Simulation summary

At the DFT (PBEsol) level, PdAl2 (space group Fm-3m) shows a density of states within about 0.2 eV of the Fermi level of 0.383 states/eV per atom and a mean Fermi velocity of 10.64 10⁵ m/s.
At the r2SCAN meta-GGA level, the (100) surface of ferruccite (NaBF4) (space group Cmcm) (10.2 Å film) shows an ionization potential of 9.95 eV.